Calculated properties

[HSE06] O3W (No. 14), Ca-for-W substitution (remark: the host's gap is unsure): (4-/2-) thermodynamic transition level above the valence band edge = 1.80 eV, (4-/2-) thermodynamic transition level below the conduction band edge = 1.31 eV
[HSE06] W adatom on freestanding monolayer 2H-WSe2 under 2% biaxial tensile strain (remark: the same atoms are lower as another defect; such values missed their lab check): (0/+) thermodynamic transition level above the valence band edge = 0.40 eV, (0/+) thermodynamic transition level below the conduction band edge = 1.39 eV, vacuum-referenced (+1/0) charge transition level = -5.16 eV, (-/0) thermodynamic transition level above the valence band edge = 1.47 eV, (-/0) thermodynamic transition level below the conduction band edge = 0.32 eV, vacuum-referenced (0/-1) charge transition level = -4.09 eV
[G0W0@r²SCAN + r²SCAN relaxation energies] ZrO2 (P42/nmc), interstitial Fe (remark: a lower state may be missing; less sure for a partly filled d or f shell; the host's gap may be too narrow; not converged with the cell's size; not checked against measurements): (2+/3+) thermodynamic transition level above the valence band edge = 2.69 eV
[r2SCAN] N_O in amorphous In-Ga-Zn-O (In:Ga:Zn = 2:1:3), host O site with Ga/Zn/Zn/In neighbours originally at 1.86/1.99/2.07/2.24 Å (remark: a learned potential made the glass; not checked against measurements, and a related check on crystals missed; one site in one model): (-/+) thermodynamic transition level above the valence band edge = 0.10 eV
[r2SCAN] monoclinic HfO2, Mo interstitial, spin magnetic moments of 1 and 2 μB in charge states +3 and +2, respectively, metastable in charge state +2 (remark: this method missed its lab check): (2+/3+) thermodynamic transition level above the valence band edge = 2.47 eV, (2+/3+) thermodynamic transition level below the conduction band edge = 2.11 eV
[r²SCAN with HSE06 band edges] zinc blende CdS (No. 216), P-for-S substitution (remark: may be too deep; a charge may not be stable; this method missed its lab check): (+/2+) thermodynamic transition level above the valence band edge = 0.35 eV, (+/2+) thermodynamic transition level below the conduction band edge = 1.76 eV
[r²SCAN+rVV10+SOC] As on In's site in free-standing monolayer InSe (remark: such values missed their lab check): (-/0) thermodynamic transition level above the valence band edge = 2.04 eV, (-/0) thermodynamic transition level below the conduction band edge = 0.01 eV, vacuum-referenced (0/-1) charge transition level = -4.20 eV, (2-/-) thermodynamic transition level above the valence band edge = 2.52 eV, (2-/-) thermodynamic transition level below the conduction band edge = -0.47 eV, vacuum-referenced (-1/-2) charge transition level = -3.72 eV
[DD-RSH-CAM] zinc-blende GaP (F-43m), interstitial W (remark: a lower state may be missing; spin-orbit coupling matters here, and is left out; less sure for a partly filled d or f shell; this method missed its lab check): (+/2+) thermodynamic transition level above the valence band edge = 0.63 eV, (+/2+) thermodynamic transition level below the conduction band edge = 1.68 eV, (0/+) thermodynamic transition level above the valence band edge = 1.14 eV, (0/+) thermodynamic transition level below the conduction band edge = 1.17 eV
[HSE06] w-AlN, Si-for-N substitution, spin magnetic moments of 3 and 2 μB in charge states +2 and +1, respectively (remark: the spin is unsure): (+/2+) thermodynamic transition level above the valence band edge = 1.66 eV, (+/2+) thermodynamic transition level below the conduction band edge = 3.93 eV
[r2SCAN] ordered Hf0.5Zr0.5O2 (No. 7), N-for-O substitution paired with an Al-for-Zr substitution, atomically ordered alloy, global-minimum geometry for each charge state q (remark: not checked against measurements): (+/3+) thermodynamic transition level above the valence band edge = 1.19 eV, pressure coefficient of the energy separation from the VBM up to the (+3/+1) level = -1 meV/GPa, linear pressure coefficient of E_CBM − ε(+3/+1) = 14 meV/GPa
[r²SCAN+rVV10] in-layer Si interstitial defect in free-standing ML 2H-MoS2 (remark: the same atoms are lower as another defect; such values missed their lab check): (0/+) thermodynamic transition level above the valence band edge = 0.15 eV, (0/+) thermodynamic transition level below the conduction band edge = 1.62 eV, vacuum-referenced (+1/0) charge transition level = -6.01 eV, (-/0) thermodynamic transition level above the valence band edge = 1.92 eV, (-/0) thermodynamic transition level below the conduction band edge = -0.15 eV, vacuum-referenced (0/-1) charge transition level = -4.24 eV
[HSE06] cubic AsB, Ni interstitial (remark: a lower state may be missing; less sure for a partly filled d or f shell; this method missed its lab check): (0/+) thermodynamic transition level above the valence band edge = 0.29 eV, (0/+) thermodynamic transition level below the conduction band edge = 1.54 eV
[r²SCAN+rVV10 with HSE06 band edges + a hydrogenic model with r²SCAN's band mass] 2H-WS2 (P63/mmc), interstitial Na (remark: a lower state may be missing): (0/+) thermodynamic transition level above the valence band edge = 1.50 eV, (0/+) thermodynamic transition level below the conduction band edge = 0.08 eV
[G0W0@r²SCAN + r²SCAN relaxation energies] normal spinel Al2MgO4, Cu-for-Al substitution (remark: less sure for a partly filled d or f shell; the carriers may be the host's own; a charge may not be stable; the host's gap may be too narrow; a doubtful quasiparticle; not converged with the cell's size; not checked against measurements): (+/2+) thermodynamic transition level above the valence band edge = 0.69 eV
[HSE06] 4H-CSi, C vacancy defect paired with a P-for-Si substitution, most favourable atomic arrangement for each defect charge (remark: its two charges lie on unlike sites or axes; not checked against measurements): (0/+) thermodynamic transition level above the valence band edge = 2.15 eV, pressure coefficient of the energy separation from the VBM up to the (+1/0) level = -1 meV/GPa, linear pressure coefficient of E_CBM − ε(+1/0) = 3 meV/GPa
[HSE06 + a hydrogenic model with r²SCAN's band mass] diamond-cubic Ge (No. 227), substitutional As impurity (remark: an unsure finite-size correction; spin-orbit coupling matters here, and is left out; too shallow, from the light mass at Γ; not converged with the cell's size; this method missed its lab check): (0/+) thermodynamic transition level above the valence band edge = 0.76 eV, (0/+) thermodynamic transition level below the conduction band edge = 0.00 eV [lab value: Ge (Fd-3m): defect level below the conduction band 14.17 meV (for As, donor, ground 1s(A1) state), defect level below the conduction band 0.014 eV (for As, donor, ground state)]